Computed values

Task: estimate the r2SCAN with half a core hole result for the O atom (of those within 4 Å) whose 1s level changes most at an O vacancy (charge +2) in amorphous Ga-Zn oxide (Ga:Zn = 5:1) (remark: such values missed their lab check; a learned potential made the glass; some sites include a lasting rearrangement of the glass).
Answer: O K-edge onset shift relative to the same atom without the defect, averaged over the 6 sites bonded to 2 Ga and 1 Zn -0.15 eV, edge-onset shift of the O K-edge X-ray absorption, same atom with versus without the defect, mean over 20 sites bonded to 3 Ga 0.15 eV, O K-edge onset shift relative to the same atom without the defect, averaged over the 5 sites bonded to 3 Ga and 1 Zn -0.02 eV, O K-edge absorption centroid shift relative to the same atom without the defect, averaged over 35 sites -0.13 eV, defect-induced shift of the O K-edge XAS centroid for the same atom (lowest of 35 sites) -0.79 eV and change in centroid energy of an atom's O K-edge absorption on introducing the defect, highest of 35 sites 0.62 eV

Q: What does r2SCAN with half a core hole give for an O atom (neighbours Zn at 1.97 Å (which has 4 O), In at 2.20 Å (3 O), In at 2.23 Å (6 O), In at 2.41 Å (6 O); 2.62 Å from the defect) at an O vacancy (charge 0; the missing O was bonded to 1 In and 2 Zn; nearest metals In at 1.3 Å, Zn at 1.7 Å, Zn at 2.7 Å, Zn at 2.8 Å and Zn at 3.2 Å) in amorphous multicomponent oxide with In, Ga and Zn cations in a mole ratio of 5:1:6 (remark: such values missed their lab check; a learned potential made the glass; includes a lasting rearrangement of the glass)?
A: The ΔE_onset (O K-edge XAS, relative to the same atom without the defect) is -0.01 eV and the ΔE_centroid (O K-edge XAS, relative to the same atom without the defect) is -0.32 eV.

Task: estimate the r2SCAN with half a core hole result for an O atom (of a hydroxyl; neighbours Ga at 1.95 Å (which has 5 O), In at 2.16 Å (5 O); H at 0.975 Å; 0.98 Å from the defect) at interstitial H (charge +1; as a hydroxyl; nearest metals Ga at 2.4 Å, Ga at 2.4 Å, In at 2.8 Å, In at 2.9 Å and Ga at 3.0 Å) in amorphous indium gallium oxide with an atomic In:Ga ratio of 1:1 (remark: such values missed their lab check; a learned potential made the glass; includes a lasting rearrangement of the glass).
Answer: ΔE_onset (O K-edge XAS, relative to the same atom without the defect) 1.51 eV and ΔE_centroid (O K-edge XAS, relative to the same atom without the defect) 1.32 eV

Q: What does r2SCAN with a full core hole give for an O atom (neighbours Zn at 1.87 Å (which has 4 O), Zn at 1.97 Å (4 O), In at 2.03 Å (5 O); 3.18 Å from the defect) at an O vacancy (charge +2; the missing O was bonded to 2 In and 2 Zn; nearest metals In at 2.0 Å, In at 2.2 Å, Zn at 2.7 Å, Zn at 3.2 Å and Zn at 3.7 Å) in amorphous multicomponent oxide with In, Ga and Zn cations in a mole ratio of 1:3:2 (remark: such values missed their lab check; a learned potential made the glass)?
A: The ΔE_onset (O K-edge XAS, relative to the same atom without the defect) is -0.11 eV and the ΔE_centroid (O K-edge XAS, relative to the same atom without the defect) is 0.36 eV.

Q: What does LAK with a full core hole on r2SCAN geometries give for an O atom (of a hydroxyl; neighbours Zn at 1.98 Å (which has 4 O), Zn at 2.00 Å (4 O), Zn at 2.13 Å (4 O); H at 0.968 Å; 0.97 Å from the defect) at interstitial H (charge +1; as a hydroxyl; nearest metals Zn at 2.5 Å, Zn at 2.5 Å, Zn at 2.6 Å, Zn at 2.7 Å and Zn at 2.8 Å) in amorphous indium zinc oxide with an atomic In:Zn ratio of 1:5 (remark: such values missed their lab check; a learned potential made the glass; includes a lasting rearrangement of the glass)?
A: The ΔE_onset (O K-edge XAS, relative to the same atom without the defect) is 0.95 eV and the ΔE_centroid (O K-edge XAS, relative to the same atom without the defect) is 1.07 eV.

Q: What does r2SCAN with a full core hole give for an O atom (neighbours Ga at 1.83 Å (which has 4 O), Zn at 1.90 Å (3 O), In at 2.10 Å (5 O); 2.88 Å from the defect) at an O vacancy (charge +2; the missing O was bonded to 2 Ga and 1 Zn; nearest metals Ga at 2.5 Å, Ga at 2.9 Å, Zn at 3.0 Å, Ga at 3.6 Å and In at 3.8 Å) in amorphous InGaZnO4 of low density (4.75 g/cm³) (remark: such values missed their lab check; a learned potential made the glass)?
A: The ΔE_onset (O K-edge XAS, relative to the same atom without the defect) is 0.50 eV and the ΔE_centroid (O K-edge XAS, relative to the same atom without the defect) is -0.01 eV.

Task: estimate the LAK with a full core hole on r2SCAN geometries result for an O atom (neighbours Ga at 1.93 Å (which has 4 O), In at 2.22 Å (6 O), Zn at 2.22 Å (4 O), In at 2.34 Å (6 O); 3.91 Å from the defect) at an O vacancy (charge +2; the missing O was bonded to 1 In and 2 Ga; nearest metals In at 1.9 Å, Ga at 2.5 Å, Ga at 2.6 Å, Ga at 3.0 Å and Ga at 3.3 Å) in amorphous multicomponent oxide with In, Ga and Zn cations in a mole ratio of 2:3:1 (remark: such values missed their lab check; a learned potential made the glass).
Answer: ΔE_onset (O K-edge XAS, relative to the same atom without the defect) 0.95 eV and ΔE_centroid (O K-edge XAS, relative to the same atom without the defect) -0.39 eV

Q: What does r2SCAN with a full core hole give for an O atom (of a hydroxyl; neighbours Ga at 1.89 Å (which has 5 O), Ga at 2.05 Å (5 O); H at 1.001 Å; 1.0 Å from the defect) at interstitial H (charge +1; as a hydroxyl; nearest metals Ga at 2.4 Å, Ga at 2.4 Å, Zn at 2.6 Å, Zn at 2.7 Å and In at 2.8 Å) in amorphous In-Ga-Zn oxide (In:Ga:Zn = 1:2:1) (remark: such values missed their lab check; a learned potential made the glass)?
A: The ΔE_onset (O K-edge XAS, relative to the same atom without the defect) is 1.90 eV and the ΔE_centroid (O K-edge XAS, relative to the same atom without the defect) is 1.09 eV.

Task: estimate the r2SCAN with a full core hole result for an O atom (neighbours Ga at 1.85 Å (which has 4 O), In at 2.14 Å (5 O), In at 2.18 Å (5 O); 2.61 Å from the defect) at an O vacancy (charge 0; the missing O was bonded to 3 In and 1 Ga; nearest metals In at 1.5 Å, In at 2.4 Å, Ga at 2.5 Å, In at 2.6 Å and In at 2.8 Å) in amorphous In-Ga oxide (In:Ga = 3:1) (remark: such values missed their lab check; a learned potential made the glass; it may ionize in a larger cell; includes a lasting rearrangement of the glass).
Answer: ΔE_onset (O K-edge XAS, relative to the same atom without the defect) 0.01 eV and ΔE_centroid (O K-edge XAS, relative to the same atom without the defect) 0.00 eV

Task: estimate the r2SCAN with half a core hole result for an O atom (of a hydroxyl; neighbours In at 2.12 Å (which has 5 O), In at 2.21 Å (6 O); H at 0.993 Å; 0.99 Å from the defect) at interstitial H (charge +1; as a hydroxyl; nearest metals In at 2.6 Å, In at 2.7 Å, In at 2.8 Å, In at 2.9 Å and In at 3.1 Å) in amorphous indium zinc oxide with an atomic In:Zn ratio of 5:1 (remark: such values missed their lab check; a learned potential made the glass).
Answer: ΔE_onset (O K-edge XAS, relative to the same atom without the defect) 1.87 eV and ΔE_centroid (O K-edge XAS, relative to the same atom without the defect) 1.61 eV